First-principles data

Within r2SCAN, the (130) surface of MgB (Cmcm, orthorhombic) is found to have a work function of 3.69 eV.

Within r2SCAN, the (10-14) surface of NiLaAs (P6₃/mmc, hexagonal) (treated as non-magnetic) is found to have a work function of 3.25 eV.

Within r2SCAN, the (311) surface of TiRu₂Ge (Fm-3m, cubic) is found to have a work function of 3.62 eV.

Within r2SCAN, the (11-1) surface of Ta₃Zr₂Ge₄ (P2₁/c, monoclinic) is found to have a work function of 4.63 eV.

Within r2SCAN, the (13-2) surface of Al₂Pd₁₃ (C2/m, monoclinic) is found to have a work function of 5.05 eV.

The (01-12) surface of In₂Te (P-3m1, trigonal) was studied in r2SCAN+rVV10, where its work function equals 3.80 eV.

Within r2SCAN+rVV10, the (110) surface of BaAu2Bi4 (P42/mnm) is found to have a work function of 4.20 eV.

The (021) surface of Ga₉Ag₂Ca₃ (Pmmn, orthorhombic) was studied in r2SCAN, where its work function equals 3.80 eV.

The (111) surface of Zn₃Ba₂Si (Fmmm, orthorhombic) was studied in r2SCAN, where its work function equals 2.53 eV.

The (100) surface of Hf₃Ge (P4₂/n, tetragonal) was studied in r2SCAN, where its work function equals 3.62 eV.

The (001) surface of HfRhSi (Pnma) was studied in r2SCAN, where its work function equals 4.40 eV.

Within r2SCAN, the (100) surface of Sc₆TeSe₃ (P2₁/m, monoclinic) is found to have a work function of 3.45 eV.